HSE gives Sb replacing Se in GeAsSe [Pnna, orthorhombic] (remark: not checked against measurements) a charge-state transition level (+/0) referenced to the VBM of 0.71 eV, a charge-state transition level (+/0) under the CBM of 1.60 eV, a charge-state transition level (0/-) referenced to the VBM of 1.43 eV and a charge-state transition level (0/-) under the CBM of 0.88 eV.
B3LYP-D4/C-PCM gives the second transition state in the aqueous cleavage of the Si-C bond of Si(OSiH3)2(OH)-CH3 (a cluster model of a low-k organosilicate) by acid hydrolysis with H3O⁺ (3 further explicit waters, etchant at 1 mol/L, dissociative path; at this point: Si-C forms and H transfer) a length of the Si–C bond to the leaving group of 2.562 angstrom and an unsigned wavenumber of the imaginary mode of 306 cm-1.
r2SCAN+rVV10 predicts that wurtzite AlN co-doped with Mg (8.33% of cation sites) and Zr (8.33% of cation sites) ((0001) growth plane, +2% biaxial strain, disorder represented by a single quasi-random Al$_{40}$Mg$_4$Zr$_4$N$_{48}$ supercell) has a mass density ρ of 3.428 g/cm^3, an effective polar phonon frequency perpendicular to the c axis of 609 cm-1 and an effective polar phonon frequency for E ∥ c of 515 cm-1.
r2SCAN on r2SCAN+rVV10 geometries gives intact adsorbed BMe3 on pristine p(2×2)-reconstructed Si(100) with buckled dimers (at a coverage of 0.85/nm²) (remark: at best metastable, as a reacted form is lower) a vacuum level with the adsorbate relative to that of the adsorbate-free surface of 0.34 eV.
scalar-relativistic ωB97M-V gives a neutral Si atom interacting with a neutral Nb atom in vacuum (lowest-energy electronic solution found, head-on encounter, energy as E$_{CM}$) (remark: not checked against measurements) a closest-approach distance at 1 eV of 1.750 angstrom, a closest-approach distance at 3 eV of 1.666 angstrom, a closest-approach distance at 10 eV of 1.497 angstrom, a closest-approach distance at 30 eV of 1.277 angstrom, a closest-approach distance at 100 eV of 1.015 angstrom and a closest-approach distance at 300 eV of 0.757 angstrom.
r2SCAN+rVV10 predicts that one CO molecule in non-crystalline SiO$_2$ (at one supercell's bottleneck, ringed by 9 Si and 9 O atoms and centred 2.25 Å from the nearest atom of the empty host, with a closest C–O contact of 2.56 Å) (remark: a learned potential made the glass) has a jump length across the barrier of 6.1 angstrom, a maximum net displacement of a glass atom in the jump over the barrier of 0.3 angstrom, a single-hop migration barrier from the shallower site (coarser settings) of 0.82 eV and a migration energy E$_m$ for that individual jump from its deeper side, computed with coarser settings of 1.09 eV.
detailed balance with unit sticking on optB88-vdW//rev-vdW-DF2 gives CH$_3$NCH$_2$ on Ni/Si-terminated NiSi(111) (remark: the same calculation in rev-vdW-DF2 missed its lab check on binding energies) a lg(k$_{des}$/s⁻¹) at T = 200 °C of -6.5, a lg(k$_{des}$/s⁻¹) at T = 300 °C of -2.2 and a lg(k$_{des}$/s⁻¹) at T = 400 °C of 0.8.
optB88-vdW//r2SCAN+rVV10 predicts that the reaction HfCp(NMe2)3 → C11H22HfN3* + H* (by C-H scission; HfCp(NMe2)3 = (cyclopentadienyl)tris(dimethylamido)hafnium) at a full inhibitor layer of pivalic acid (bound by tBuCOOH → C5H9O2* + ½ H2; 3.8 per nm²), less one molecule per cell, on clean Ru(0001) surface (A = 1.57 nm² per cell) (remark: not checked against measurements; the inhibitors move aside, over an unknown barrier) has an energy of the adsorbed products relative to the separated reactants of -0.57 eV.
HSE06 ΔSCF predicts that an O atom (bonded to 1 H at 0.98 Å and 1 Si at 1.66 Å with an angle of 114°; bonded to the added H; 0.5 Å into the amorphous InGaZnO4 from the interface) at an O vacancy with added H (charge +3; 0.4 Å into the amorphous InGaZnO4 from the interface) in a stack of amorphous SiO2 on amorphous InGaZnO4 (model 2) (remark: atoms' shifts narrowly missed their lab check; one small model of the interface; includes a wider rearrangement of the stack; atoms move off their sites; the passivant doesn't stay bonded at the defect) has a XPS binding-energy shift of O 1s from the same atom's defect-free value of 2.91 eV.
HSE06 + transition-state theory with r2SCAN prefactors predicts that oxygen vacancy in amorphous indium–gallium–zinc oxide (In:Ga:Zn atomic ratio 2:1:1) (structure 4, 171 atoms per cell) (remark: a learned potential made the glass; not checked against measurements; the highest saddle's energy is only estimated; corrected for the glass's own relaxation) has a log10 of the defect diffusion coefficient in cm²/s for charge state +2 at 100 °C of -16.4, a log10 of the defect diffusion coefficient in cm²/s for charge state +2 at 200 °C of -13.3, a log10 of the defect diffusion coefficient in cm²/s for charge state +2 at 300 °C of -11.3 and a log10 of the defect diffusion coefficient in cm²/s for charge state +2 at 400 °C of -9.9.
r2SCAN+rVV10 predicts that the reaction O-H* + MoOF4 → O-MoOF3* + HF on Cu$_2$O(100) slab with 5.6 bridge-bonded OH per nm² (native Cu oxide model) (A = 1.43 nm² per cell) has a H–F separation at the saddle point for the bond that forms of 0.99 angstrom, a Mo–O separation at the saddle point for the bond that forms of 2.07 angstrom, an O–H separation at the saddle point for the bond that breaks of 1.46 angstrom, a Mo–F separation at the saddle point for the bond that breaks of 2.53 angstrom, a lower bound on the imaginary frequency of the transition state of 94 cm-1 and a zero-point correction to the activation energy measured from the separated reactants of -0.03 eV.
ωB97X-D3(BJ) predicts that gaseous Si(CF3)F (name: fluoro(trifluoromethyl)silicon) has a zero-point energy E$_{ZP}$ of 0.442 eV, an ω$_{min}$ (harmonic) of 23 cm-1 and a harmonic wavenumber of the highest-frequency mode of 1233 cm-1.
optB88-vdW//rev-vdW-DF2 predicts that the reaction Ti(N(CH3)2)2(NH3)Cl2* → Ti(N(CH3)2)2Cl2* + NH3* on N/Ti-terminated TiN(100) (remark: this method puts whole depositions too far uphill) has a reaction energy E$_{rxn}$, non-interacting separate adsorbates of 0.06 eV.
CCSD(T)//ωB97X-D3(BJ) gives InHCl$_2$ → InCl$_2$ + H (gas phase) (remark: not checked against measurements) a ΔE$_{diss}$(0 K) of 2.88 eV.
rev-vdW-DF2//r2SCAN+rVV10 predicts that the etch step CH3F(g) → CH3 (on 1 O) + F (on 1 Hf) (CH3F breaking its C-F bond) on a-HfO$_2$ surface, no adsorbates (surface area of 1.19 nm² per cell) (remark: not checked against measurements; one patch of a glass that a learned potential made) has an E$_{ads}$ before reaction (negative = bound) of -0.89 eV and a ΔE$_{rxn}$ (separated reactants → product) of -1.73 eV.
one-shot HSE06 on r2SCAN+rVV10 orbitals and geometries predicts that a freestanding MgO thin film with (110) surfaces and 10 cation layers derived from the Fm-3m rocksalt structure (2 by 2 cell, each surface having taken up 3 H$_2$O for every 50 Å²) (remark: not checked against measurements; sensitive to the arrangement of H; the k-mesh can miss a band edge) has a bulk-based electron affinity of the surface with the higher vacuum level of 0.00 eV and an electron affinity E$_{vac}$ − E$_C$ (bulk E$_C$, lower of the two faces' vacuum levels) of -0.14 eV.
HSE06 (partly with r2SCAN force constants) + T-matrix and Boltzmann transport predicts that Sn replacing C in 3C-carborundum (neutral defects at 1e20 cm⁻³) (remark: the same calculation in r2SCAN missed its lab check) has a mean phonon-defect scattering rate τ⁻¹ at 2 THz from the mass perturbation V$_M$ alone of 1.3 ns⁻¹, a mean phonon-defect scattering rate τ⁻¹ at 3 THz from the mass perturbation V$_M$ alone of 10 ns⁻¹, a mean phonon-defect scattering rate τ⁻¹ at 4 THz from the mass perturbation V$_M$ alone of 79 ns⁻¹, a mean phonon-defect scattering rate τ⁻¹ at 6 THz from the mass perturbation V$_M$ alone of 300 ns⁻¹, a mean phonon-defect scattering rate τ⁻¹ at 8 THz from the mass perturbation V$_M$ alone of 83 ns⁻¹ and a mean phonon-defect scattering rate τ⁻¹ at 12 THz from the mass perturbation V$_M$ alone of 72 ns⁻¹.
RPBE + dilute-defect thermodynamics predicts that Al$_3$Lu [Pm$\bar{3}$m, cubic] (0.2 atomic percent excess aluminum) (remark: the same calculation in r2SCAN missed its lab check on diffusion in compounds) has an effective activation energy for Al vacancy-mediated diffusion at 300 °C (formation + migration) of 2.23 eV, an effective activation energy for diffusion via the Lu antisite-vacancy pair at 300 °C (formation + migration) of 5.56 eV and an Arrhenius activation energy of diffusion by Al interstitials at 300 °C, including defect formation and migration of 1.40 eV.
scalar-relativistic r2SCAN predicts that a neutral O atom interacting with a neutral Au atom in vacuum (lowest electronic state obtained, classical binary collision, repulsive part of the potential only, gold on oxygen at rest, incident energy in the lab frame) (remark: not checked against measurements) has a S$_n$ at 1331 eV of 554 eV Å², a S$_n$ at 3993 eV of 1020 eV Å², a S$_n$ at 13311 eV of 1800 eV Å² and a S$_n$ at 39934 eV of 2620 eV Å².
r2SCAN+rVV10//rev-vdW-DF2 gives the reaction Al(CH3CH(CH2)CH3)3Cl* + ScCp2* → Sc(CH3CH(CH2)CH3)Cp2* + Al(CH3CH(CH2)CH3)2Cl* on Al/Sc-terminated Al3Sc(111) (remark: this method puts whole depositions too far uphill; a pose with a barely broken bond is lower) a reaction energy E$_{rxn}$, non-interacting separate adsorbates of -0.18 eV.
r²SCAN gives an O atom (bonded to 2 In and 2 Zn; 2.87 Å from the defect) at interstitial H (charge -1; as a hydroxyl; nearest metals Zn at 2.6 Å, In at 2.7 Å, In at 2.8 Å, Zn at 2.9 Å and Zn at 2.9 Å) in a-In-Zn-O (cation ratio In:Zn = 1:3) (remark: not checked against measurements; a learned potential made the glass; it may ionize in a larger cell; metals trap two of the electrons, and in HSE06 such forms are almost never as stable as charge +1; without the cell's charged background, about 0.2 eV higher per unit of positive charge; with the core hole its sign may differ) an initial-state O 1s core-level binding energy shift relative to the O average in the defect-free film of -0.11 eV and an initial-state O 1s core-level shift (CLS) from the same atom's binding energy in the pristine structure of -0.02 eV.
HSE06 (relaxed in HSE06) gives the molecular H$_2$ interstitial defect in amorphous GaZnO (Ga/Zn = 1/1) (vs. gas-phase H$_2$, Fermi level set to the CB edge) (remark: a learned potential made the glass; not checked against measurements) a standard deviation of the formation energy of intact H$_2$ over void-adjacent sites in charge state 0 of 0.11 eV.
r2SCAN+rVV10 gives the (001) surface of rutile (P42/mnm) TiO2 (with water at a chemical potential of -1.0 eV from a free molecule's energy at 0 K, lowest termination found) (remark: this method missed its lab check) a surface energy of 1.21 J/m².
HSE predicts that wurtzite AlN with B on 8.33% of the cation sites and Y on 8.33% of the cation sites (stress-free, one quasi-random Al40B4Y4N48 cell) (remark: not checked against measurements) has an a of 3.139 angstrom and a c-axis length of 4.940 angstrom.